{"compound": "rhombohedral Sr2AuP (strontium gold phosphide)", "space_group": "R-3m", "method": "r2SCAN+rVV10", "energy offset between the first and second valence bands [eV]": 0.00}
{"compound": "orthorhombic SiSe", "space_group": "Cmc21", "method": "r2SCAN+rVV10", "C11 [GPa]": 152, "C12 [GPa]": 17.3, "C13 [GPa]": 2.8, "C22 [GPa]": 27.3, "C23 [GPa]": 6.7, "C33 [GPa]": 102}
{"compound": "monoclinic GePN3", "space_group": "P21", "method": "r2SCAN shifted to the HSE06 gap", "absorption threshold for vertical transitions at α = 1 μm⁻¹ [eV]": 5.53, "calculated offset of the absorption onset above the band gap [eV]": 0.05, "absorption threshold for vertical transitions at α = 10 μm⁻¹ [eV]": 5.96, "absorption coefficient at 589 nm from direct transitions [per μm]": 0.00, "ideal solar conversion efficiency of a 0.5 micron thick PV cell without phonon-assisted absorption [%]": 0.0}
{"compound": "triclinic C17H10AgF5N4O2", "space_group": "P-1", "method": "r2SCAN+rVV10", "nearest-neighbour C–H distance [Å]": 1.08, "nearest-neighbour C–O distance [Å]": 1.23, "nearest-neighbour C–N distance [Å]": 1.32, "nearest-neighbour C–F distance [Å]": 1.33, "closest C–C contact distance [Å]": 1.38, "nearest-neighbour Ag–N distance [Å]": 2.27}
{"compound": "monoclinic CsK2TlI4 (cesium potassium thallium iodide)", "space_group": "P2/m", "method": "r2SCAN+rVV10", "energy offset between the first and second valence bands [eV]": 0.31}
{"compound": "tetragonal BaCdAsF", "space_group": "P4/nmm", "method": "r2SCAN", "effective mass of electrons in the (001) plane [mₑ]": 0.19, "electron effective mass m_e* along the c direction [mₑ]": 1.6}
{"compound": "triclinic C10H24Ga2I6P2", "space_group": "P-1", "method": "r2SCAN+rVV10", "energy above the convex hull [meV atom⁻¹]": 7, "cohesive energy of the solid [eV per atom]": 3.81, "mass per unit volume [g/cm3]": 2.87, "spin-orbit-corrected formation energy per atom [eV per atom]": -0.279}
{"compound": "orthorhombic Ba-Au-Zn-Ga compound BaAuZn2Ga", "space_group": "Imm2", "method": "r2SCAN", "DOS(E_F) (with SOC) [per eV per atom]": 0.43}
{"compound": "Rb2PbUO6", "space_group": "Fm-3m", "method": "r2SCAN", "formation energy [eV per atom]": -2.27}
{"compound": "rhombohedral Y-Rh-Cu compound Y4Rh2Cu", "space_group": "R-3m", "method": "r2SCAN", "volume per atom [Å³/atom]": 22.8}
{"compound": "tetragonal BaMg2N2 (barium magnesium nitride)", "space_group": "I4/mmm", "method": "r2SCAN", "electron effective mass m* [mₑ]": 0.68}
{"compound": "monoclinic CaLa2CoO6 (calcium lanthanum cobalt oxide)", "space_group": "P21/c", "method": "r2SCAN+U", "magnetic moment [Bohr magnetons per atom]": 0.10}
{"compound": "orthorhombic ordered NaBr0.8Cl0.2", "space_group": "Immm", "method": "r2SCAN+SOC", "spin-orbit-induced spin splitting in the valence band [meV]": 0.00, "k-linear spin-splitting coefficient of the valence band [eV Å]": 0.00, "conduction-electron spin splitting [meV]": 0.00, "spin-splitting coefficient α_CB [eV Å]": 0.00}
{"compound": "triclinic SrCa2Si3O9", "space_group": "P-1", "method": "r2SCAN", "average QTAIM atomic volume of Sr [Å^3]": 17.6, "average QTAIM atomic volume of Ca [Å^3]": 11.8, "average QTAIM atomic volume of Si [Å^3]": 2.8, "average QTAIM atomic volume of O [Å^3]": 15.8}
{"compound": "monoclinic KAuP2 (potassium gold phosphide)", "space_group": "C2/c", "method": "r2SCAN shifted to the HSE06 gap", "refractive index extrapolated to infinite wavelength": 2.78, "electronic part of the relative permittivity (ε_el)": 7.71, "index of refraction n for 589 nm light": 3.14, "zero-frequency electronic birefringence Δn(0)": 0.685, "birefringence (λ = 589 nm)": 0.999, "absorption threshold for vertical transitions at α = 1 μm⁻¹ [eV]": 1.63}
{"compound": "tetragonal CaCu4P3 (calcium copper phosphide)", "space_group": "P4/mmm", "method": "r2SCAN", "average Bader charge of Ca [e]": 1.40, "average Bader charge of Cu [e]": 0.26, "average Bader charge of P [e]": -0.81}
{"compound": "tetragonal Sr-Zn-Ga-Al compound Sr2Zn3Ga4Al", "space_group": "P-4m2", "method": "r2SCAN", "unsigned quadrupole coupling constant (QCC) of Al [MHz]": 5.18, "highest ν_NQR(Al) [MHz]": 1.55}
{"compound": "tetragonal Gd-Mg compound GdMg", "space_group": "P4/mmm", "method": "r2SCAN", "normalized volume derivative of the magnetic moment, (V/M)(dM/dV)": 0.09, "bulk modulus (K) [GPa]": 40.6}
{"compound": "ZrAuSn2", "space_group": "P4/mmm", "method": "r2SCAN", "reflectivity at 450 nm [%]": 58, "reflectivity at 550 nm [%]": 61, "reflectivity at 633 nm [%]": 58, "reflectivity at 650 nm [%]": 59}
{"compound": "tetragonal CrSnAsO6", "space_group": "P42nm", "method": "r2SCAN+U", "electron effective mass m* [mₑ]": 0.38}
{"compound": "monoclinic CuWO3F2", "space_group": "P21/m", "method": "r2SCAN", "average Bader charge of Cu [e]": 1.40, "average Bader charge of W [e]": 3.18, "average Bader charge of O [e]": -1.04, "average Bader charge of F [e]": -0.73}
{"compound": "tetragonal Nb-Ru-Zn compound Nb4Ru5Zn", "space_group": "P4/mmm", "method": "r2SCAN", "ε_2^inter(0.5 eV)": 78, "ε_2^inter(0.75 eV)": 55, "ε_2^inter(1 eV)": 32, "ε_2^inter(1.25 eV)": 26, "ε_2^inter(1.5 eV)": 26, "ε_2^inter(2 eV)": 31}
{"compound": "triclinic C26H40P2", "space_group": "P-1", "method": "r2SCAN+rVV10", "effective mass m_n* for electrons 4° away from the a axis [mₑ]": 2.3, "effective electron mass at 5° to the b* axis [mₑ]": 3.9}
{"compound": "tetragonal Cr2TiO4 (chromium titanium oxide)", "space_group": "I41/amd", "method": "r2SCAN+U shifted to the HSE06 gap", "refractive index extrapolated to infinite wavelength": 2.16, "electronic part of the relative permittivity (ε_el)": 4.67, "index of refraction n for 589 nm light": 2.26, "zero-frequency electronic birefringence Δn(0)": 0.055, "birefringence (λ = 589 nm)": 0.041, "Abbe number": 15}